Computed values

zinc-blende SiGe (F-43m), diffusion of interstitial Zr, an ordered alloy, path: the lowest for long-range travel, charge 0 by DFT-PBEsol (remark: not checked against measurements) → lowest principal value of the saddle's elastic dipole less the ground state's orientation average (positive if it expands the crystal) -2.5 eV, middle principal value of the saddle's elastic dipole less the ground state's orientation average (positive if it expands the crystal) 5.4 eV, highest principal value of the saddle's elastic dipole less the ground state's orientation average (positive if it expands the crystal) 14.2 eV
BN (F-43m), W migration by the interstitial mechanism, path: the lowest for long-range travel, charge +2 by DFT-PBEsol (remark: a rival form or path lies close; not checked against measurements) → lowest principal value of the saddle's elastic dipole less the ground state's orientation average (positive if it expands the crystal) -10.3 eV, middle principal value of the saddle's elastic dipole less the ground state's orientation average (positive if it expands the crystal) -7.1 eV, highest principal value of the saddle's elastic dipole less the ground state's orientation average (positive if it expands the crystal) 3.7 eV
wurtzite GaN (P63mc), Zn migration by the vacancy mechanism, path: the lowest for long-range travel within one plane, on Ga's site, paired with a vacancy of Ga, charge -4 by DFT-PBEsol (remark: the pair may not be bound; a rival form or path lies close; not checked against measurements) → lowest principal value of the saddle's elastic dipole less the ground state's orientation average (positive if it expands the crystal) -11.0 eV, middle principal value of the saddle's elastic dipole less the ground state's orientation average (positive if it expands the crystal) -2.6 eV, highest principal value of the saddle's elastic dipole less the ground state's orientation average (positive if it expands the crystal) 5.2 eV
beta-gallium oxide (C2/m), diffusion of interstitial Be, path: the lowest for long-range travel along one line, charge +2 by DFT-r2SCAN (remark: not checked against measurements) → lowest principal value of the saddle's elastic dipole less the ground state's orientation average (positive if it expands the crystal) -1.5 eV, middle principal value of the saddle's elastic dipole less the ground state's orientation average (positive if it expands the crystal) 1.7 eV, highest principal value of the saddle's elastic dipole less the ground state's orientation average (positive if it expands the crystal) 6.0 eV
4H-silicon carbide, V_{C}-mediated B_{C} diffusion, path: the lowest for long-range travel within one plane, charge +1 by DFT-PBEsol (remark: a rival form or path lies close; not checked against measurements) → lowest principal value of the saddle's elastic dipole less the ground state's orientation average (positive if it expands the crystal) -10.9 eV, middle principal value of the saddle's elastic dipole less the ground state's orientation average (positive if it expands the crystal) -1.6 eV, highest principal value of the saddle's elastic dipole less the ground state's orientation average (positive if it expands the crystal) 21.3 eV
hexagonal close-packed ruthenium, V_{Ru}-mediated Nb_{Ru} diffusion, path: the lowest for long-range travel by DFT-r2SCAN (remark: a rival form or path lies close; the same calculation in PBEsol missed its lab check) → lowest principal value of the saddle's elastic dipole less the ground state's orientation average (positive if it expands the crystal) 1.4 eV, middle principal value of the saddle's elastic dipole less the ground state's orientation average (positive if it expands the crystal) 6.7 eV, highest principal value of the saddle's elastic dipole less the ground state's orientation average (positive if it expands the crystal) 10.9 eV
wurtzite aluminum nitride, diffusion of interstitial Cl, path: the lowest for long-range travel, charge +1 by DFT-PBEsol (remark: not checked against measurements) → lowest principal value of the saddle's elastic dipole less the ground state's orientation average (positive if it expands the crystal) -9.3 eV, middle principal value of the saddle's elastic dipole less the ground state's orientation average (positive if it expands the crystal) 4.9 eV, highest principal value of the saddle's elastic dipole less the ground state's orientation average (positive if it expands the crystal) 13.3 eV
rutile germanium dioxide, diffusion of interstitial Ru, path: the lowest for long-range travel along one line, charge +2 by DFT-PBEsol (remark: a rival form or path lies close; not checked against measurements) → lowest principal value of the saddle's elastic dipole less the ground state's orientation average (positive if it expands the crystal) -0.1 eV, middle principal value of the saddle's elastic dipole less the ground state's orientation average (positive if it expands the crystal) 10.3 eV, highest principal value of the saddle's elastic dipole less the ground state's orientation average (positive if it expands the crystal) 15.5 eV